{"formula": "CrLa₂N₄", "sg": "Pnma", "case": "(001) surface plane, La-terminated, with 2 N beneath", "xc": "r2SCAN", "direction-averaged surface stress (tensile positive) [N/m]": 0.3}
{"formula": "Ti₅Ge₄", "sg": "Pnma", "case": "(001) surface plane, terminated by half a layer of Ti, with 2 Ge, Ge, Ge, 2 Ti, 2 Ti, 2 Ti, 2 Ti, Ge, Ge, 2 Ge, 2 Ti and 2 Ge beneath", "xc": "r2SCAN", "direction-averaged surface stress (tensile positive) [N/m]": 1.5}
{"formula": "Mg₂BaLi₂Si₂", "sg": "R-3m", "case": "(01-12) surface plane, terminated by half a layer of Ba, with Li beneath", "xc": "r2SCAN", "direction-averaged surface stress (tensile positive) [N/m]": 0.5}
{"formula": "LuNi2Si2", "sg": "I4/mmm", "case": "(001) surface, ending in half a plane of Lu over Si", "xc": "r2SCAN", "direction-averaged surface stress (tensile positive) [N/m]": 1.1}